Computed values

| Crystal | Case | Theory | Remark | Quadrupole coupling C_Q of ⁶⁷Zn [MHz] |
|---|---|---|---|---|
| amorphous InGaZnO4 (cooled at 3 K/ps) | Zn atom (bonded to 4 O; 2.71 Å from the defect) at interstitial H (charge +1; as a hydroxyl; nearest metals Ga at 2.4 Å, In at 2.6 Å, Zn at 2.7 Å, Zn at 2.7 Å and Ga at 2.9 Å) | HSE06 on r2SCAN geometries | such values missed their lab check; a learned potential made the glass | 16.5 |
| amorphous In-Zn oxide (In:Zn = 1:3) | Zn atom (bonded to 4 O; 2.79 Å from the defect) at an O vacancy holding one H (charge -1; as H on metal; the missing O was bonded to 1 In and 3 Zn; nearest metals Zn at 1.9 Å, Zn at 2.0 Å, Zn at 2.1 Å, In at 2.1 Å and Zn at 3.0 Å) | HSE06 on r2SCAN geometries | such values missed their lab check; a learned potential made the glass; it may ionize in a larger cell; metals trap two of the electrons, and in HSE06 such forms are almost never as stable as charge +1 | 30.6 |